DFT results

Q: What does DFT (r2SCAN) give for Ca2ZnGa3 (Cm)?
A: The ⟨ε2^inter⟩ (λ = 800–2500 nm) is 21.5, the ⟨σ_abs⟩/V over the 700–1350 nm band for a small sphere in H₂O is 4.9 μm² per μm³ and the ⟨σ_abs⟩/V over the 400–700 nm band for a small sphere in H₂O is 11.2 μm² per μm³.

Q: What does DFT (r2SCAN) give for LaMgCu2 (P63/mmc)?
A: The ⟨ε2^inter⟩ (λ = 800–2500 nm) is 27.5, the ⟨σ_abs⟩/V over the 700–1350 nm band for a small sphere in H₂O is 5.4 μm² per μm³ and the ⟨σ_abs⟩/V over the 400–700 nm band for a small sphere in H₂O is 24.7 μm² per μm³.

Task: estimate the DFT (r2SCAN) result for CaCu9Cd2 (P4/mbm).
Answer: ⟨ε2^inter⟩ (λ = 800–2500 nm) 46.8, ⟨σ_abs⟩/V over the 700–1350 nm band for a small sphere in H₂O 2.1 μm² per μm³ and ⟨σ_abs⟩/V over the 400–700 nm band for a small sphere in H₂O 21.8 μm² per μm³

Task: estimate the DFT (r2SCAN) result for Co3Ni (Pm-3m).
Answer: ⟨ε2^inter⟩ (λ = 800–2500 nm) 35.3, ⟨σ_abs⟩/V over the 700–1350 nm band for a small sphere in H₂O 3.6 μm² per μm³ and ⟨σ_abs⟩/V over the 400–700 nm band for a small sphere in H₂O 13.3 μm² per μm³

Task: estimate the DFT (r2SCAN) result for Pd3Se2 (R32).
Answer: ⟨ε2^inter⟩ (λ = 800–2500 nm) 38.8, ⟨σ_abs⟩/V over the 700–1350 nm band for a small sphere in H₂O 5.1 μm² per μm³ and ⟨σ_abs⟩/V over the 400–700 nm band for a small sphere in H₂O 26.3 μm² per μm³

Task: estimate the DFT (r2SCAN) result for BiCo2O6 (P-31m).
Answer: ⟨ε2^inter⟩ (λ = 800–2500 nm) 17.3, ⟨σ_abs⟩/V over the 700–1350 nm band for a small sphere in H₂O 15.1 μm² per μm³ and ⟨σ_abs⟩/V over the 400–700 nm band for a small sphere in H₂O 15.2 μm² per μm³

Q: What does DFT (r2SCAN) give for SrIrIn5 (P4/mmm)?
A: The ⟨ε2^inter⟩ (λ = 800–2500 nm) is 34.2, the ⟨σ_abs⟩/V over the 700–1350 nm band for a small sphere in H₂O is 4.0 μm² per μm³ and the ⟨σ_abs⟩/V over the 400–700 nm band for a small sphere in H₂O is 17.1 μm² per μm³.

Task: estimate the DFT (r2SCAN) result for beta-Nb2N (P-31m).
Answer: ⟨ε2^inter⟩ (λ = 800–2500 nm) 28.6, ⟨σ_abs⟩/V over the 700–1350 nm band for a small sphere in H₂O 3.5 μm² per μm³ and ⟨σ_abs⟩/V over the 400–700 nm band for a small sphere in H₂O 10.8 μm² per μm³